{"formula": "Pt₂SnSr₅", "sg": "#69", "case": "Zn_{Pt}, site fraction 1/8", "xc": "PET-OMat-S (machine-learned potential)", "substitution energy E_sub [eV]": 1.4}
{"formula": "HfPdCu", "sg": "P4/nmm", "case": "Ni substituting for Pd, 1 in 8", "xc": "PBEsol", "substitution energy E_sub [eV]": 0.6}
{"formula": "MgLaIrGe2", "sg": "I-4m2", "case": "(100) surface, 12.5 Å film", "xc": "optB86b-vdW", "density of states within about 0.2 eV of the Fermi energy [states/eV per atom]": 0.538}
{"formula": "B₂Ba₂CdO₆", "sg": "#12", "case": "(100) slab, film thickness 8.5 Å", "xc": "r2SCAN", "E_vac − E_VBM [eV]": 4.3}
{"formula": "Al₂SSeTe", "sg": "#9", "xc": "PET-MAD-S 1.6 (machine-learned potential)", "Voigt–Reuss–Hill shear modulus [GPa]": 16.39, "Young's modulus (Voigt–Reuss–Hill average) [GPa]": 40.76, "highest zone-center phonon frequency of the computed cell [cm^-1]": 462.5, "mixing energy relative to Al₂S₂Se and Al₂Te₂Se in the I41md structure [meV atom⁻¹]": 1.193, "Hill-averaged Poisson ratio": 0.243, "polycrystalline P-wave velocity [km s⁻¹]": 3.784}
{"formula": "Zr3PdAu2Zn3", "sg": "P-62m", "case": "(10-10) surface, 12.9 Å film", "xc": "r2SCAN", "remark": "doubtful: it includes the strain energy of another functional's geometry", "surface energy per unit area [J m-2]": 1.9}
{"formula": "Ag₂PtY", "sg": "#139", "xc": "r2SCAN", "lattice parameter a [angstrom]": 4.048, "c [angstrom]": 9.201}
{"formula": "AgBr₂Cs", "case": "(100)-oriented film, approximately 10 Å thick, with Li on the outermost Ag sites", "xc": "HSEsol", "computed lowest direct band-gap energy E_dir [eV]": 4.447}
{"formula": "V₃W₅", "sg": "#123", "case": "(110) slab, film thickness 8.7 Å", "xc": "HSE06", "computed band gap E_g [eV]": 0.0}
{"formula": "CoFe₄Ni₁₁", "sg": "#12", "xc": "PBEsol", "density of states within about 0.4 eV of the Fermi energy [states/eV per atom]": 0.835, "spin polarisation near the Fermi level [%]": -56.57, "largest atomic spin magnetic moment [Bohr magnetons]": 2.860}
{"formula": "Ruddlesden–Popper O₇Sr₃Ti₂", "sg": "#139", "case": "Cd_{Ti}, site fraction 1/8", "xc": "PBEsol", "remark": "doubtful: the moment doesn't fit the electron count, so bands are partly filled on this k-mesh", "net μ_spin per cell [Bohr magnetons]": 0.667, "largest atomic spin magnetic moment [Bohr magnetons]": 0.194}
{"formula": "Mo₄N₅Ta", "sg": "#38", "case": "Nᵢ (q = 0), calculated in a cell of 50 atoms", "xc": "r2SCAN", "density of states within about 0.4 eV of the Fermi energy [states/eV per atom]": 0.460}